First-principles data

WC run on Hf2Si (space group I4/mcm) finished: electronic DOS in a window of about ±0.4 eV centered on the Fermi energy = 0.467 states/eV per atom